First-principles data

oxygen adsorbed on a single atomic layer of gold on hafnium (0001) subjected to -4% strain by PET-MAD (a learned potential) => oxygen adsorption energy (θ = 1/4 ML) -0.878 eV, differential Ead of O (θ from 1/4 to 1/2 ML) -0.378 eV, differential O adsorption energy from 1/2 to 1 ML 1.03 eV, ν⊥(O) at 1/4 ML 317 cm^-1
(20-23) grain boundary in Ru with interstitial S at site 1 and substitutional S at the loose site by PET-MAD (a learned potential) => GB segregation energy E_seg per defect -1.32 eV, grain boundary energy per unit area 0.116 J/m², excess volume per unit area 0.959 Å
the insertion of Ga(CH3) into H3Ge-Cl by ωB97M-V (Psi4) => precursor complex binding energy 14.36 kJ mol⁻¹, energy barrier of the insertion reaction 38.58 kJ mol⁻¹, ΔrE -146.55 kJ mol⁻¹
the reaction of HF and H2O with F2(HO)Si-OSiH3 by OrbMol (a learned potential, on PBE0 structures) => barrier 0.099 eV, net energy change on reaction -0.089 eV